| Crystal | Symmetry | Case | Theory | Remark | Result |
|---|---|---|---|---|---|
| Ni2C | No. 194 | - | r2SCAN | - | cell volume per atom 9.1 Å3/atom |
| Ag4InBi | F-43m | - | r2SCAN | - | density 9.995 g/cm3; average distance from each atom to its closest neighbor 2.967 Å; lattice constant a 7.947 Å; mean bond length at the In site for 16-fold coordination 3.331 Å |
| Nb2ZrN | No. 129 | - | PBEsol | - | cell volume per atom 15.0 Å3/atom |
| Sn4Ca2Se3S3 | No. 13 | 2 + 2 superlattice | LDA | doubtful: the gap is so narrow that the bands may be inverted | reciprocal of the direction-averaged inverse hole effective mass 0.132 m_0 |
| Ga2Ru2Cr | No. 139 | - | MACE-MPA-0 (machine-learned potential) | - | heat of formation -0.12 eV/atom |
| AgAu4La | No. 216 | - | PBEsol | - | average DOS within approximately ±0.4 eV of the Fermi level 0.493 states/eV per atom |
| K2ScInO4 | P-6m2 | 2 + 2 superlattice | HSE06 | - | heat of formation -2.26 eV/atom |
| Y10BC | P21/m | 2 + 2 superlattice | MACE-MPA-0 (machine-learned potential) | - | polycrystalline shear modulus in the Voigt-Reuss-Hill approximation 21.91 GPa; Young's modulus E in the Hill approximation 56.39 GPa; VRH Poisson's ratio 0.287; polycrystalline longitudinal elastic wave velocity v_l 4.053 km s⁻¹; polycrystalline transverse sound velocity 2.216 km s⁻¹; Debye temperature Θ_D from the average sound velocity 241.5 K |